formula  space group  case  theory  remark  result
NbO4Pd  C2/c, monoclinic  treated as non-magnetic  r2SCAN  -  volume 13 Å³ per atom
IrMg3O5  Pmn21, orthorhombic  -  r2SCAN  -  volume 10 Å³ per atom
Bi12NiO20  I23, cubic  -  HSE06  -  computed least direct gap 0.92 eV; density 9.01 g/cm³; energy above competing phases 57 meV/atom
GeOS4V3  C2/m, monoclinic  -  r2SCAN+rVV10  -  formation energy -1.3 eV per atom
CaCo3Cu5  P3m1, trigonal  -  r2SCAN  the magnetic order is undecided  net magnetic moment 0.6 μB per atom
La2Th3  I4/mmm, tetragonal  -  r2SCAN+rVV10  -  density 9.83 g/cm³; energy above competing phases 8 meV/atom; cohesive energy 5.50 eV/atom; states at Fermi level 1.24 per eV per atom
Al7O2F17  Cc  -  r2SCAN  -  formation energy -3.8 eV per atom
hexagonal FeInO3  P63/mmc  -  r2SCAN  -  magnetisation with spins free to turn 0.00 T; net moment per magnetic atom with spins free to turn 0.00 μB
Gd2Ge2O7 (gadolinium pyrogermanate)  P1, triclinic  -  r2SCAN  not an altermagnet  spin polarisation of a current along its best direction 0.00 %; largest altermagnetic splitting 0.00 eV; mean altermagnetic splitting 0.000 eV
O5PbPd2Ti  Pmma, orthorhombic  -  r2SCAN  -  formation energy -1.6 eV per atom
PaNiSn  F-43m  (210) surface  r2SCAN  -  surface energy 1.6 J/m²
CuGaPt2  Pmmn, orthorhombic  -  r2SCAN  -  density 15.57 g/cm³; cohesive energy 5.00 eV/atom; states at Fermi level 0.29 per eV per atom
O16Sr2Zr7  R-3, rhombohedral  -  HSE06  -  net magnetic moment 0.0 μB per atom
AgAuCuNaS2  P2/c, monoclinic  -  HSE06  -  computed least direct gap 1.59 eV; density 6.21 g/cm³
Be3Bi2P4  P-3m1  -  r2SCAN+rVV10  -  density 6.04 g/cm³; energy above competing phases 334 meV/atom; cohesive energy 3.40 eV/atom; states at Fermi level 0.27 per eV per atom
Tl2MgO4  Fd-3m  -  r2SCAN  -  shear modulus 43 GPa; Young's modulus 116 GPa
BaKNb2O6  Fm-3m, cubic  -  r2SCAN  -  net magnetic moment 0.0 μB per atom
Ga3S4  C2/m  -  r2SCAN+rVV10  -  formation energy -0.8 eV per atom
MnAl3N4  Cm  -  r2SCAN  -  density 3.85 g/cm³; energy above competing phases 112 meV/atom; cohesive energy 5.40 eV/atom
Mn9N16Si7  P-4, tetragonal  double counting: fixed, bands: r2scan, kelvin: 600  r2SCAN+DMFT at 600 K with a fixed double counting  -  magnetic ions' share of the states at the poorer edge of the gap by DMFT, taken as 0 if there is no gap or a wide band sets it 0.00 %; mean lasting moment of the Mn atoms by DMFT 4.14 μB
La7Mo7O30  R-3, rhombohedral  -  r2SCAN+U  -  bulk modulus 115 GPa
CrRuTe3  C2/m  -  r2SCAN+rVV10  -  density 7.69 g/cm³; energy above competing phases 125 meV/atom; cohesive energy 3.88 eV/atom; states at Fermi level 0.31 per eV per atom
(151) In2Lu2NiSn4 surface  Cmmm, orthorhombic  treated as non-magnetic  r2SCAN  -  work function 4.0 eV
COsRe4  P-6m2, hexagonal  -  r2SCAN  -  bulk modulus 411 GPa